DFT results

1. monoclinic S₂Se₃Ta₂ in C2/m, no. 12: SCAN density of states N(E) averaged over approximately EF ± 0.4 eV 0.228 states/eV per atom
2. triclinic C₄Hf₂NbTi in P1̄, no. 2: DFT-PBEsol density of states N(E) averaged over approximately EF ± 0.4 eV 0.237 states/eV per atom
3. monoclinic CNbTa in P2/m, no. 10, biaxial ε∥ = +1% in (001) ∥ {10-10}_hex of the parent lattice: DFT-PBEsol density of states N(E) averaged over approximately EF ± 0.4 eV 0.388 states/eV per atom
4. tetragonal Al₇CuRu₈ in I4/mmm, no. 139: DFT-PBEsol density of states N(E) averaged over approximately EF ± 0.4 eV 0.810 states/eV per atom
5. orthorhombic Co₃Ni₃P₄ in Pmm2, no. 25: DFT-PBEsol (remark: doubtful) density of states N(E) averaged over approximately EF ± 0.4 eV 0.417 states/eV per atom
6. trigonal HfS₃TeZr in P3m1, no. 156: r2SCAN+rVV10 density of states N(E) averaged over approximately EF ± 0.4 eV 0.172 states/eV per atom
7. hexagonal CoTe in P6₃/mmc, no. 194: DFT (LDA) (remark: doubtful: the average over energy may be far from the value at the Fermi level itself, and can even change the other way) density of states N(E) averaged over approximately EF ± 0.4 eV 0.860 states/eV per atom
8. cubic CoCu₃ in Pm3̄m, no. 221: DFT-PBEsol (remark: doubtful) density of states N(E) averaged over approximately EF ± 0.4 eV 1.096 states/eV per atom, spin polarization around the Fermi energy -73.21 %
9. tetragonal As₂Pd₂Sr in I4/mmm, no. 139, silver atom occupying a palladium lattice site, x_Ag = 25%: DFT-PBEsol density of states N(E) averaged over approximately EF ± 0.4 eV 0.351 states/eV per atom
10. Laves phase CsBi2 in Fd-3m: WC (remark: doubtful) density of states N(E) averaged over approximately EF ± 0.4 eV 0.356 states/eV per atom
11. trigonal CGeSi₂ in P3m1, no. 156, neutral vacant germanium site, 36-atom simulation cell: DFT (r2SCAN) density of states N(E) averaged over approximately EF ± 0.4 eV 0.154 states/eV per atom
12. trigonal AsIrSc in P31m, no. 157, neutral vacant arsenic site (next to 6 Ir and 3 Sc), 27-atom simulation cell: DFT (r2SCAN) density of states N(E) averaged over approximately EF ± 0.4 eV 0.375 states/eV per atom
13. rhombohedral CuGaInO₄ in R3m, no. 160, neutral vacant indium site, 28-atom simulation cell: DFT-PBE density of states N(E) averaged over approximately EF ± 0.4 eV 0.433 states/eV per atom, spin polarization around the Fermi energy 13.46 %, total magnetic moment per cell 2.364 μB, maximum local spin moment 0.593 μB
14. rhombohedral NiRu in R3̄m, no. 166, neutral vacant ruthenium site, 32-atom simulation cell: LDA (VWN) density of states N(E) averaged over approximately EF ± 0.4 eV 1.496 states/eV per atom
15. Sn4Bi2Se7 in C2/m: DFT-PBE (remark: doubtful: the average over energy may be far from the value at the Fermi level itself, and can even change the other way) density of states N(E) averaged over approximately EF ± 0.4 eV 0.156 states/eV per atom
16. D019 Ir₃W, tantalum atom occupying a tungsten lattice site, sublattice concentration 1/6: DFT-PBEsol density of states N(E) averaged over approximately EF ± 0.4 eV 0.517 states/eV per atom
17. monoclinic HfN₂Ti in C2, no. 5, bismuth atom occupying a hafnium lattice site (site 3 of 3), x_Bi = 11.1%: DFT-PBE density of states N(E) averaged over approximately EF ± 0.4 eV 0.404 states/eV per atom
18. orthorhombic AgAl₂Cu in Pmmm, no. 47: DFT-PBEsol density of states N(E) averaged over approximately EF ± 0.4 eV 0.307 states/eV per atom
19. rhombohedral Al₅Mo in R3̄c, no. 167, gallium atom occupying an aluminum lattice site (next to 9 Al and 3 Mo), x_Ga = 3.33%: DFT (r2SCAN) density of states N(E) averaged over approximately EF ± 0.4 eV 0.230 states/eV per atom
20. Zr3C2 in R-3c, N substituting for C, 25% N: PBEsol+SOC density of states N(E) averaged over approximately EF ± 0.4 eV 0.635 states/eV per atom
21. rhombohedral Ga₃In₂Sb₅ in R3m, no. 160, germanium atom occupying an antimony lattice site (site 5 of 5), x_Ge = 5%: DFT-PBEsol density of states N(E) averaged over approximately EF ± 0.4 eV 0.108 states/eV per atom
22. triclinic GaIn₃SSe₅ in P1, no. 1: DFT-PBE (remark: doubtful) density of states N(E) averaged over approximately EF ± 0.4 eV 0.044 states/eV per atom
23. Hf3AlN in Cmcm, Cl substituting for N, 1 in 6: DFT-PBEsol density of states N(E) averaged over approximately EF ± 0.4 eV 0.478 states/eV per atom
24. rhombohedral C₃W₂Zr₂ in R3m, no. 160: WC density of states N(E) averaged over approximately EF ± 0.4 eV 0.379 states/eV per atom
25. Ti2Ga in P63/mmc, In substituting for Ga, 1 in 12: DFT (LDA) density of states N(E) averaged over approximately EF ± 0.4 eV 1.038 states/eV per atom
26. monoclinic Si₄Sn₃ in Cm, no. 8, neutral oxygen interstitial, 42-atom simulation cell: revPBE density of states N(E) averaged over approximately EF ± 0.4 eV 0.132 states/eV per atom
27. rhombohedral SiSn in R3̄m, no. 166: DFT-PBE (remark: doubtful) density of states N(E) averaged over approximately EF ± 0.4 eV 0.208 states/eV per atom
28. covellite CuS in P6₃/mmc, no. 194, silver atom occupying a copper lattice site (3-fold site), x_Ag = 16.7%: DFT-PBEsol density of states N(E) averaged over approximately EF ± 0.4 eV 0.323 states/eV per atom
29. Ti3WAl8 in Amm2, neutral Al-on-Ti antisite (site 3 of 3), 36-atom cell: DFT-PBEsol density of states N(E) averaged over approximately EF ± 0.4 eV 0.522 states/eV per atom
30. tetragonal B₂Mo₃ in P4/mbm, no. 127, neutral vacant molybdenum site (6-fold site), 30-atom simulation cell: DFT-PBEsol density of states N(E) averaged over approximately EF ± 0.4 eV 0.521 states/eV per atom
31. MoC in P63/mmc, Sn substituting for Mo, 1 in 18: DFT-PBEsol density of states N(E) averaged over approximately EF ± 0.4 eV 0.357 states/eV per atom
32. tetragonal LiMgSr₄ in I422, no. 97, neutral vacant lithium site, 24-atom simulation cell: DFT-PBEsol density of states N(E) averaged over approximately EF ± 0.4 eV 1.159 states/eV per atom